Calculations on hexagonal Sc3Pd2Mg3Si (P-62m) with HSE06 hybrid DFT yield a cell volume per atom of 19 Å³/atom. Calculations on tetragonal Cs2SrCdBi2 (P-4m2) with r2SCAN meta-GGA yield an electron band mass of 0.11 mₑ. Calculations on ScSe2 (P-1) with DFT (PBEsol) yield a calculated electronic band gap of 0.0 eV. Calculations on orthorhombic BaTa2O6 (Pbam) with DFT (PBEsol) yield a formation energy of -3.1 eV/atom. Calculations on AuBiS2 (R-3m) with SCAN+rVV10 yield a formation energy of -0.2 eV/atom. With DFT-LDA, we obtain for monoclinic WRe2S5Te (Cm) a N(E) within ~0.2 eV of EF of 0.416 states/eV per atom. With MACE-MPA-0 (machine-learned potential), we obtain for HfZrV2Ge2 (I4mm) (on the lattice of HfZrNb2Ge2) a lowest q = 0 optical phonon frequency ν_opt (minus sign if imaginary) of 92.32 cm⁻¹. With r2SCAN meta-GGA, we obtain for LaAuSi (I-4m2) a cell volume per atom of 23 Å³/atom. With optPBE-vdW, we obtain for orthorhombic In4GaAsSb4 (Imm2) (biaxially strained by +1.2% in the (001) plane) a cell volume per atom of 35 Å³/atom. Calculations on trigonal Mg2Pd (P-3m1) with DFT (PBEsol) yield a cell volume per atom of 17 Å³/atom. Calculations on tetragonal CaSc2Cu3 (P4/mmm) with DFT (PBEsol) yield a cell volume per atom of 18 Å³/atom. Calculations on trigonal Y2Pt3PdSi2 (P3m1) with PET-OMAD-S (machine-learned potential) yield a formation energy of -1.1 eV/atom. With rev-vdW-DF2, we obtain for CsPb2F5 (I4/mmm) a formation energy of -2.6 eV/atom. Calculations on TiRuIrAl (F-43m) with r2SCAN meta-GGA yield a calculated electronic band gap of 0.3 eV. With DFT-LDA, we obtain for tetragonal TaV3Rh4 (I4/mmm) (remark: doubtful: it includes the strain energy of another functional's geometry) an excess enthalpy over a mechanical mixture of P4/mmm VRh and P4/mmm TaRh of 14.87 meV atom⁻¹. Calculations on tetragonal HfFeGa5 (P4/mmm) with r2SCAN meta-GGA yield a ρ of 8.803 g cm⁻³, a nearest-neighbor distance averaged over all atoms of 2.541 Å, a unit cell dimension a of 4.075 Å, a length of lattice vector c of 6.624 Å and an average nearest-neighbor distance at the 12-coordinate Hf site of 2.879 Å.